Relaxed structures from a DFT study of a P vacancy near the interface of Al2O3 on In-terminated InP(001)

They can include metastable forms and reference structures, such as a clean host or a free molecule. Learned potentials proposed many of the starting structures, and made any amorphous part.

A periodic cell (Al58H2In56O98P47, charge +2, net moment 1 μB), relaxed in r2SCAN:
261
Lattice="11.8136 0 0 0 11.8136 0 0.3338 0.4991 31.6408" pbc="T T T"
H 4.181 1.508 0.047
In 6.406 5.564 0.059
O 7.297 10.545 0.171
In 5.622 0.11 0.335
In 0.296 11.671 0.276
In 2.685 2.845 0.359
In 11.395 5.732 0.61
In 8.664 9.13 0.798
In 2.927 9.009 1.005
P 4.418 4.523 1.414
P 7.383 1.599 1.584
P 7.46 7.179 1.778
P 1.374 7.284 1.806
P 10.492 10.448 1.837
P 1.299 1.509 1.948
P 4.518 10.499 2.124
O 10.515 4.624 2.296
In 8.916 0.168 3.149
In 5.899 3.146 3.053
In 3.044 5.932 3.176
In 11.683 3.174 3.295
In 9.081 5.83 3.286
In 6.024 8.816 3.322
In 0.067 8.896 3.342
In 2.913 0.161 3.44
P 7.496 10.437 4.646
P 10.296 1.608 4.734
P 4.535 1.667 4.675
P 1.555 4.51 4.688
P 7.408 4.481 4.656
P 4.455 7.413 4.72
P 10.381 7.449 4.767
P 1.488 10.408 4.816
In 5.982 0.107 6.132
In 11.816 0.137 6.212
In 8.835 3.049 6.235
In 3.033 3.079 6.203
In 0.106 6.002 6.21
In 5.992 5.989 6.186
In 3.019 8.941 6.229
In 8.927 8.992 6.206
P 1.529 1.607 7.647
P 10.377 4.54 7.642
P 7.432 7.515 7.649
P 4.499 10.467 7.636
P 7.397 1.564 7.696
P 4.496 4.557 7.674
P 1.536 7.495 7.7
P 10.374 10.467 7.692
In 11.865 3.086 9.14
In 8.934 6.055 9.125
In 5.963 8.999 9.141
In 3.011 11.946 9.128
In 5.954 3.087 9.166
In 3.032 6.033 9.162
In 11.866 8.996 9.155
In 8.911 11.943 9.178
P 4.464 1.625 10.62
P 10.4 1.616 10.63
P 1.509 4.595 10.611
P 7.447 4.597 10.602
P 4.503 7.515 10.626
P 10.396 7.52 10.628
P 1.513 10.498 10.611
P 7.429 10.469 10.633
In 2.979 8.99 12.046
In 5.987 0.19 12.088
In 2.991 3.132 12.072
In 8.943 3.146 12.074
In 6.004 6.071 12.124
In 11.874 6.066 12.133
In 8.916 8.996 12.098
In 11.869 11.964 12.139
P 7.461 1.708 13.546
P 4.466 10.48 13.46
P 1.502 1.716 13.571
P 4.485 4.59 13.557
P 10.4 4.586 13.614
P 7.499 7.522 13.631
P 1.52 7.579 13.606
P 10.349 10.484 13.593
In 6.001 9.121 14.948
In 3.042 12.009 14.886
In 8.925 0.243 15.037
In 3.019 6.072 15.02
In 5.951 3.129 15.052
In 11.848 3.141 15.15
In 11.776 8.983 15.099
In 8.962 6.023 15.153
P 1.413 10.706 16.35
P 4.625 1.442 16.444
P 4.61 7.55 16.427
P 7.278 10.737 16.447
P 10.402 1.607 16.635
P 7.424 4.543 16.626
P 1.567 4.664 16.563
P 10.486 7.417 16.729
In 2.982 9.101 17.432
In 8.82 9.103 17.526
In 3.041 2.917 17.647
In 6.337 6.422 17.938
In 0.35 0.427 18.144
In 8.848 2.97 18.13
In 6.032 0.352 18.43
In 0.473 6.156 18.392
O 1.494 7.942 18.358
O 7.289 8.105 18.6
O 1.491 2.037 18.802
O 7.741 1.421 19.145
O 4.409 3.336 19.16
H 9.632 4.013 19.27
O 2.644 10.176 19.28
O 8.585 10.259 19.341
O 3.351 6.021 19.651
Al 1.279 9.016 19.715
O 4.301 0.712 19.773
O 5.593 10.263 19.795
O 0.67 4.636 19.906
Al 7.101 9.316 19.884
Al 4.565 4.85 19.98
O 6.049 5.84 19.964
O 11.385 9.379 19.956
O 11.501 11.819 20.076
Al 1.084 2.956 20.236
Al 10.059 10.684 20.285
Al 3.935 10.874 20.296
O 11.714 7.008 20.645
Al 4.339 2.269 20.736
Al 7.925 1.476 20.942
O 11.38 2.513 21.048
O 6.214 2.234 21.139
Al 3.05 6.86 21.104
O 2.242 8.384 21.086
O 2.55 2.982 21.242
O 9.486 0.504 21.324
Al 0.423 5.552 21.38
O 7.12 8.278 21.382
Al 6.157 6.758 21.508
Al 10.936 8.389 21.483
O 4.716 4.076 21.59
O 9.546 9.591 21.595
Al 11.338 0.811 21.726
O 8.496 3.123 21.695
O 3.132 10.727 21.976
Al 10.218 3.326 22.143
Al 6.662 3.741 22.105
O 2.088 5.717 22.139
O 4.498 6.981 22.123
O 7.276 12.048 22.179
O 4.233 1.258 22.364
O 10.903 4.958 22.401
O 6.899 5.507 22.547
O 1.169 0.97 22.555
Al 3.028 4.128 22.588
Al 8.43 8.63 22.645
Al 2.125 9.328 22.594
O 9.824 7.452 22.666
O 0.308 9.138 22.653
Al 5.916 1.178 22.802
Al 2.801 0.408 22.985
Al 8.91 11.622 23.015
O 10.794 11.56 23.211
O 10.882 2.466 23.539
O 6.486 2.778 23.587
Al 10.242 6.077 23.647
O 1.554 3.804 23.787
O 2.831 8.185 23.785
O 8.488 10.058 23.828
Al 0.929 2.132 23.933
O 4.076 4.836 23.87
Al 3.732 6.634 23.891
Al 11.739 10.307 23.937
O 7.555 7.774 24.051
Al 7.271 6.05 24.213
O 1.74 10.417 24.233
O 8.769 1.162 24.255
O 2.722 1.334 24.534
O 8.927 5.239 24.47
O 6.069 0.549 24.585
O 11.662 6.427 24.671
Al 7.26 1.84 24.834
Al 1.129 5.158 24.904
O 5.195 6.871 24.873
Al 10.226 1.768 25.156
Al 8.176 9.039 25.232
Al 2.347 9.061 25.244
O 12.002 1.523 25.423
Al 4.965 4.83 25.404
O 2.544 6.038 25.43
O 10.961 9.637 25.375
O 6.744 4.901 25.462
O 6.315 9.666 25.671
O 9.419 7.655 25.799
Al 8.456 4.207 25.935
Al 11.361 7.849 25.924
Al 3.642 1.594 26.012
Al 5.327 8.235 25.977
Al 5.981 11.373 26.026
O 4.547 3.18 26.138
O 10.143 3.406 26.12
O 7.753 2.576 26.329
O 1.224 8.423 26.424
O 3.697 8.861 26.352
O 0.971 4.403 26.524
O 9.707 0.566 26.617
O 4.509 12.014 26.746
O 8.584 9.831 26.845
Al 10.292 10.614 26.806
Al 0.757 1.096 26.975
O 4.415 5.551 27.076
Al 2.522 5.261 27.193
O 12.092 11.283 27.187
O 2.365 1.632 27.287
Al 9.355 6.697 27.255
O 6.468 7.597 27.252
Al 11.395 3.698 27.351
O 11.101 6.684 27.355
O 6.858 12.129 27.405
O 8.624 5.136 27.488
Al 8.337 1.295 27.678
Al 2.627 8.228 27.794
Al 4.73 3.83 27.871
Al 7.619 8.815 27.951
O 11.565 2.062 28.116
O 10.872 9.475 28.243
Al 5.459 6.475 28.335
O 1.895 6.598 28.253
O 3.014 3.966 28.388
Al 5.318 0.612 28.513
O 6.089 4.773 28.618
O 8.797 7.659 28.602
O 4.235 7.849 28.598
O 4.831 2.297 28.683
Al 0.484 10.403 28.665
Al 12.046 6.308 28.794
Al 3.016 2.09 28.911
O 8.355 2.736 28.921
Al 7.773 4.403 28.886
O 2.059 9.635 28.862
O 11.644 4.552 28.951
O 6.721 9.671 29.172
O 9.09 12.139 29.182
O 3.629 12.1 29.301
Al 10.706 1.067 29.373
Al 10.112 8.47 29.481
Al 5.345 8.659 29.752
O 11.88 11.658 29.869
O 6.38 12.161 29.933
O 6.066 7.07 30.018
O 11.326 7.311 30.05
Al 3.049 10.645 30.004
Al 7.827 11 30.044
O 1.876 2.398 30.255
Al 0.438 3.478 30.286
O 9.19 9.632 30.365
O 8.086 4.811 30.596
O 10.832 2.344 30.663
O 4.293 9.601 30.723
In 8.765 2.843 31.086
O 1.024 4.601 31.494
O 2.135 10.845 31.477

A periodic cell (Al58H2In56O98P47, charge +1), relaxed in r2SCAN:
261
Lattice="11.8136 0 0 0 11.8136 0 0.3338 0.4991 31.6408" pbc="T T T"
In 6.438 5.483 0.022
O 7.372 10.507 0.16
In 0.117 11.672 0.192
In 5.885 0.16 0.357
In 9.353 3.238 0.439
In 2.971 2.559 0.465
In 10.899 6.201 0.525
In 8.692 9.028 0.801
In 2.923 9.1 0.979
P 4.47 4.442 1.441
P 7.544 1.731 1.603
P 1.419 7.277 1.656
P 7.296 7.199 1.784
P 1.233 1.482 1.888
P 10.459 10.42 1.868
P 4.532 10.607 2.076
O 9.964 4.109 2.36
In 5.959 3.076 3.12
In 3.013 5.929 3.09
In 8.864 0.15 3.17
In 8.976 5.817 3.2
In 11.596 3.107 3.281
In 0.101 8.825 3.257
In 5.903 8.836 3.305
In 2.857 0.155 3.424
P 1.48 4.508 4.607
P 7.436 10.401 4.644
P 4.479 1.649 4.688
P 7.37 4.502 4.711
P 4.385 7.383 4.714
P 10.358 7.399 4.68
P 10.282 1.536 4.78
P 1.458 10.367 4.79
In 8.901 8.938 6.145
In 5.936 11.895 6.127
In 8.817 3.035 6.217
In 2.957 3.078 6.16
In 5.928 5.985 6.194
In 11.869 5.981 6.171
In 2.975 8.916 6.219
In 11.798 11.887 6.221
P 1.497 1.584 7.639
P 10.354 4.522 7.64
P 7.404 7.498 7.64
P 4.46 10.438 7.638
P 7.365 1.547 7.682
P 4.426 4.537 7.664
P 1.485 7.467 7.686
P 10.33 10.409 7.678
In 5.912 3.07 9.137
In 11.838 3.064 9.129
In 8.904 6.036 9.112
In 5.941 8.983 9.13
In 2.985 11.932 9.117
In 8.879 11.915 9.149
In 2.984 6.019 9.154
In 11.828 8.964 9.15
P 4.439 1.608 10.617
P 10.368 1.591 10.616
P 1.475 4.574 10.615
P 7.411 4.575 10.587
P 4.473 7.497 10.616
P 10.363 7.493 10.634
P 1.482 10.478 10.6
P 7.404 10.454 10.631
In 2.956 8.979 12.034
In 2.969 3.118 12.066
In 8.915 3.128 12.056
In 11.847 6.047 12.136
In 5.979 6.056 12.111
In 8.893 8.983 12.093
In 11.844 11.948 12.126
In 5.966 11.992 12.082
P 7.443 1.694 13.545
P 4.444 10.467 13.457
P 1.479 1.7 13.566
P 4.464 4.577 13.554
P 10.373 4.563 13.614
P 7.475 7.506 13.625
P 1.5 7.567 13.601
P 10.329 10.471 13.592
In 5.987 9.113 14.943
In 3.024 12 14.884
In 8.913 0.236 15.038
In 5.936 3.12 15.048
In 3.003 6.063 15.016
In 11.832 3.127 15.149
In 8.942 6.012 15.149
In 11.764 8.976 15.096
P 4.612 1.433 16.44
P 4.599 7.54 16.423
P 1.397 10.7 16.355
P 7.266 10.728 16.446
P 10.396 1.591 16.643
P 7.406 4.535 16.627
P 1.551 4.657 16.562
P 10.473 7.407 16.725
In 2.975 9.097 17.426
In 8.817 9.103 17.527
In 3.037 2.915 17.643
In 6.328 6.422 17.942
In 8.841 2.966 18.128
In 0.346 0.418 18.167
In 6.026 0.348 18.432
In 0.46 6.155 18.397
O 1.492 7.935 18.353
O 7.283 8.106 18.597
O 1.495 2.032 18.8
O 7.74 1.414 19.14
O 4.405 3.332 19.157
H 9.629 4.025 19.251
O 2.649 10.167 19.276
O 8.594 10.254 19.342
O 3.371 6.025 19.649
Al 1.284 9.007 19.714
O 4.295 0.707 19.766
O 5.598 10.262 19.794
O 0.683 4.635 19.901
Al 7.106 9.315 19.887
O 11.391 9.373 19.95
Al 4.572 4.843 19.98
O 6.061 5.831 19.966
O 11.513 11.815 20.102
Al 1.09 2.952 20.235
Al 10.068 10.685 20.297
Al 3.937 10.869 20.297
O 11.719 6.999 20.637
Al 4.333 2.261 20.738
Al 7.92 1.466 20.941
O 11.376 2.512 21.019
O 6.208 2.225 21.127
Al 3.065 6.853 21.108
O 2.251 8.373 21.08
O 2.553 2.983 21.243
O 9.483 0.497 21.322
Al 0.433 5.546 21.381
O 7.131 8.269 21.375
Al 6.17 6.75 21.515
Al 10.944 8.382 21.481
O 4.72 4.071 21.588
O 9.553 9.578 21.591
O 8.495 3.116 21.683
Al 11.336 0.83 21.759
O 3.143 10.714 21.973
Al 10.221 3.321 22.128
Al 6.659 3.73 22.101
O 2.097 5.71 22.131
O 4.512 6.98 22.128
O 7.264 12.032 22.163
O 4.223 1.241 22.358
O 10.913 4.948 22.398
O 6.909 5.494 22.547
O 1.182 0.967 22.564
Al 3.039 4.128 22.596
Al 8.44 8.619 22.645
O 0.319 9.134 22.644
Al 2.135 9.316 22.59
O 9.839 7.441 22.664
Al 5.905 1.159 22.799
Al 2.801 0.383 23.008
Al 8.903 11.615 23.012
O 10.792 11.547 23.21
O 10.907 2.414 23.487
O 6.467 2.762 23.572
Al 10.264 6.07 23.655
O 1.571 3.81 23.796
O 2.833 8.173 23.786
O 8.481 10.05 23.819
O 4.1 4.837 23.871
Al 3.76 6.637 23.908
Al 11.749 10.303 23.93
Al 0.961 2.129 23.951
O 7.56 7.764 24.035
O 8.765 1.179 24.209
Al 7.306 6.037 24.212
O 1.76 10.425 24.209
O 2.731 1.339 24.547
O 8.948 5.231 24.466
O 6.06 0.529 24.576
O 11.696 6.426 24.659
Al 7.253 1.829 24.815
Al 1.16 5.16 24.929
O 5.206 6.879 24.895
Al 10.237 1.763 25.127
Al 8.167 9.031 25.229
Al 2.355 9.07 25.24
O 12.016 1.562 25.438
Al 4.995 4.82 25.41
O 10.968 9.627 25.357
O 6.773 4.896 25.46
O 2.597 6.023 25.455
O 6.302 9.66 25.683
O 9.423 7.637 25.784
Al 11.367 7.856 25.915
Al 3.619 1.613 26.05
Al 8.477 4.186 25.955
Al 5.327 8.224 26.025
Al 5.941 11.371 26.031
O 10.17 3.41 26.052
O 4.579 3.172 26.15
O 7.751 2.561 26.293
O 3.7 8.891 26.347
O 1.235 8.417 26.404
O 9.715 0.549 26.533
O 0.996 4.415 26.539
O 8.591 9.826 26.822
Al 10.302 10.625 26.79
O 4.467 12.013 26.765
Al 0.723 1.138 27.022
O 4.528 5.537 27.103
O 0.298 11.3 27.14
Al 2.579 5.272 27.207
Al 9.364 6.668 27.244
O 6.532 7.573 27.239
O 2.338 1.701 27.323
Al 11.38 3.713 27.337
O 11.116 6.692 27.328
O 6.817 12.143 27.384
O 8.704 5.084 27.522
Al 8.35 1.243 27.61
Al 2.641 8.263 27.798
Al 4.842 3.83 27.887
Al 7.65 8.808 27.943
O 11.523 2.103 28.14
O 1.933 6.618 28.249
O 10.885 9.5 28.205
Al 5.583 6.429 28.346
O 3.106 4.011 28.378
Al 5.292 0.619 28.541
O 4.287 7.847 28.543
O 8.829 7.652 28.582
O 4.851 2.311 28.721
O 6.272 4.698 28.65
Al 12.075 6.32 28.748
Al 0.447 10.492 28.666
O 8.751 2.623 28.754
O 2.034 9.687 28.84
Al 3.006 2.208 28.939
O 11.693 4.576 28.921
Al 7.995 4.203 28.994
O 9.028 11.979 29.058
O 6.737 9.63 29.171
O 3.564 12.189 29.336
Al 10.426 1.251 29.382
Al 10.138 8.49 29.429
Al 5.335 8.649 29.745
O 11.739 11.767 29.801
O 6.353 12.097 29.941
O 6.057 7.045 30.031
O 11.381 7.364 29.983
Al 3.015 10.696 29.992
Al 7.839 10.957 30.02
O 1.933 2.711 30.337
Al 12.129 3.518 30.335
O 9.208 9.577 30.374
O 8.271 4.761 30.697
O 4.26 9.624 30.67
O 10.865 2.272 30.798
O 2.06 10.895 31.443
H 4.637 1.915 31.614
O 11.648 4.63 31.612

A periodic cell (Al58H2In56O98P47, charge +1), relaxed in r2SCAN:
261
Lattice="11.8136 0 0 0 11.8136 0 0.3338 0.4991 31.6408" pbc="T T T"
In 6.373 5.537 0.018
O 7.33 10.639 0.144
In 0.268 11.764 0.166
In 5.721 0.228 0.264
In 2.724 2.817 0.34
In 8.943 3.14 0.275
In 8.665 9.21 0.799
In 2.867 9.027 0.946
O 9.629 4.849 1.279
In 11.765 5.093 1.309
P 4.45 4.486 1.469
P 7.453 1.649 1.663
P 7.304 7.304 1.688
P 1.382 7.252 1.829
P 10.529 10.486 1.829
P 1.415 1.409 1.945
P 4.531 10.522 2.003
In 5.905 3.078 3.12
In 8.868 5.853 3.055
In 8.973 0.195 3.183
In 3.105 5.954 3.217
In 0.144 3.147 3.343
In 0.053 8.881 3.322
In 5.994 8.902 3.289
In 2.974 0.079 3.437
P 7.432 4.474 4.649
P 10.356 7.314 4.63
P 7.541 10.43 4.646
P 4.547 1.6 4.728
P 10.416 1.647 4.721
P 4.513 7.448 4.737
P 1.731 4.49 4.818
P 1.507 10.36 4.816
In 8.973 8.912 6.133
In 11.87 0.124 6.206
In 8.91 3.058 6.202
In 0.125 5.965 6.164
In 6.04 5.997 6.181
In 3.04 8.923 6.245
In 6.038 11.89 6.152
In 3.145 3.036 6.306
P 10.403 10.421 7.644
P 1.568 1.579 7.683
P 7.463 1.567 7.678
P 10.418 4.536 7.652
P 4.592 4.559 7.722
P 1.541 7.467 7.688
P 7.481 7.506 7.655
P 4.531 10.449 7.653
In 11.897 3.069 9.146
In 8.974 6.045 9.132
In 5.999 8.983 9.142
In 11.894 8.983 9.142
In 8.954 11.909 9.143
In 6.037 3.072 9.187
In 3.054 6.018 9.151
In 3.051 11.922 9.151
P 4.509 1.619 10.624
P 10.425 1.59 10.624
P 1.538 4.583 10.617
P 7.502 4.591 10.629
P 4.527 7.501 10.624
P 10.429 7.516 10.636
P 1.537 10.477 10.619
P 7.463 10.463 10.629
In 3.005 8.973 12.048
In 3.024 3.12 12.071
In 8.984 3.123 12.083
In 6.027 6.06 12.124
In 11.902 6.056 12.137
In 8.942 8.989 12.099
In 11.894 11.949 12.139
In 6.021 11.991 12.091
P 4.489 10.471 13.46
P 1.524 1.709 13.57
P 7.486 1.7 13.555
P 4.505 4.584 13.562
P 10.428 4.576 13.623
P 7.517 7.517 13.631
P 1.541 7.571 13.614
P 10.369 10.478 13.599
In 3.06 11.999 14.885
In 3.036 6.062 15.027
In 6.018 9.113 14.954
In 8.944 12.047 15.047
In 5.97 3.123 15.055
In 11.794 8.976 15.106
In 11.87 3.13 15.158
In 8.977 6.017 15.153
P 4.634 1.441 16.442
P 4.62 7.547 16.433
P 1.424 10.707 16.353
P 7.288 10.734 16.449
P 10.419 1.598 16.643
P 7.436 4.543 16.627
P 1.575 4.665 16.569
P 10.493 7.414 16.732
In 2.987 9.096 17.439
In 8.83 9.103 17.538
In 3.038 2.907 17.643
In 6.345 6.419 17.947
In 8.858 2.966 18.132
In 0.354 0.412 18.17
In 6.028 0.351 18.434
In 0.474 6.157 18.404
O 1.485 7.95 18.351
O 7.293 8.107 18.602
O 1.489 2.035 18.799
O 7.74 1.423 19.133
O 4.394 3.345 19.154
H 9.637 4.027 19.257
O 2.635 10.176 19.279
O 8.578 10.267 19.34
O 3.329 6.031 19.655
Al 1.265 9.018 19.713
O 4.283 0.715 19.755
O 5.585 10.268 19.784
O 0.66 4.635 19.902
Al 7.096 9.321 19.887
O 11.369 9.376 19.946
Al 4.541 4.858 19.982
O 6.027 5.848 19.964
O 11.498 11.817 20.098
Al 1.07 2.953 20.233
Al 10.05 10.691 20.297
Al 3.923 10.879 20.296
O 11.695 7 20.633
Al 4.32 2.272 20.73
Al 7.91 1.474 20.934
O 11.354 2.516 21.013
O 6.195 2.232 21.115
Al 3.031 6.861 21.117
O 2.219 8.383 21.084
O 2.533 2.986 21.24
O 9.47 0.501 21.319
Al 0.403 5.547 21.381
O 7.102 8.278 21.375
Al 6.134 6.762 21.517
Al 10.918 8.381 21.478
O 4.697 4.074 21.584
O 9.526 9.579 21.586
O 8.476 3.122 21.677
Al 11.313 0.833 21.757
O 3.117 10.719 21.968
Al 10.2 3.324 22.125
Al 6.635 3.739 22.094
O 2.065 5.713 22.134
O 4.478 6.986 22.131
O 7.251 12.033 22.143
O 4.211 1.243 22.338
O 10.883 4.951 22.397
O 1.155 0.971 22.547
O 6.875 5.501 22.539
Al 3.004 4.13 22.596
Al 8.414 8.62 22.645
O 0.282 9.132 22.648
Al 2.097 9.326 22.594
O 9.811 7.441 22.66
Al 5.894 1.163 22.778
Al 2.78 0.399 22.976
Al 8.881 11.614 23.01
O 10.766 11.545 23.211
O 10.882 2.413 23.482
O 6.446 2.767 23.562
Al 10.226 6.069 23.654
O 1.534 3.807 23.795
O 2.793 8.177 23.785
O 8.458 10.048 23.821
Al 0.935 2.122 23.948
O 4.061 4.84 23.866
Al 3.706 6.636 23.921
Al 11.707 10.295 23.943
O 7.534 7.761 24.033
O 8.739 1.184 24.203
Al 7.258 6.038 24.209
O 1.715 10.423 24.212
O 8.901 5.226 24.448
O 6.05 0.526 24.538
O 2.699 1.346 24.51
O 11.648 6.413 24.673
Al 7.228 1.833 24.808
Al 1.117 5.151 24.936
O 5.156 6.876 24.905
Al 10.211 1.765 25.122
Al 8.143 9.023 25.232
Al 2.313 9.074 25.238
O 11.985 1.547 25.433
Al 4.939 4.82 25.411
O 10.937 9.627 25.383
O 6.722 4.896 25.454
O 2.545 6.019 25.455
O 6.275 9.644 25.656
O 9.392 7.626 25.801
Al 8.44 4.195 25.931
Al 11.332 7.839 25.936
Al 3.586 1.591 26.011
O 10.135 3.42 26.05
Al 5.279 8.231 26.025
Al 5.932 11.354 25.977
O 4.513 3.166 26.129
O 7.718 2.568 26.292
O 3.657 8.908 26.342
O 1.198 8.406 26.4
O 9.687 0.554 26.526
O 0.951 4.404 26.548
O 4.46 11.998 26.698
O 8.554 9.822 26.826
Al 10.269 10.623 26.822
Al 0.663 1.153 27.033
O 4.426 5.512 27.106
Al 2.502 5.254 27.242
O 6.482 7.571 27.237
O 12.047 11.322 27.205
O 2.311 1.635 27.284
Al 9.341 6.676 27.276
O 6.813 12.12 27.334
Al 11.316 3.769 27.358
O 11.09 6.685 27.365
O 8.657 5.09 27.5
Al 8.333 1.236 27.595
Al 2.569 8.253 27.786
Al 4.747 3.797 27.872
Al 7.613 8.803 27.947
O 11.496 2.156 28.159
Al 5.513 6.409 28.311
O 1.878 6.614 28.268
O 10.817 9.529 28.266
O 3.022 3.948 28.419
Al 5.294 0.57 28.465
O 4.232 7.842 28.511
O 6.188 4.67 28.572
O 8.781 7.655 28.605
O 4.817 2.253 28.653
Al 0.364 10.531 28.745
O 8.734 2.636 28.754
O 1.952 9.674 28.838
Al 3.008 2.05 28.895
Al 7.892 4.196 28.908
Al 12.023 6.372 28.853
O 11.651 4.607 28.964
O 9.009 12.027 29.067
O 6.684 9.638 29.16
O 3.611 12.064 29.259
Al 10.361 1.373 29.415
Al 10.091 8.48 29.494
Al 5.3 8.624 29.705
O 11.659 11.857 29.866
O 6.341 12.12 29.881
O 6 7.019 29.991
Al 3.004 10.619 29.952
Al 7.81 10.99 30.009
O 11.305 7.383 30.056
O 1.87 2.31 30.242
Al 0.498 3.482 30.213
O 9.125 9.606 30.38
O 8.057 4.74 30.599
O 4.22 9.544 30.673
O 10.824 2.547 30.793
O 1.228 4.559 31.402
O 2.049 10.835 31.4
H 4.606 2.075 31.617
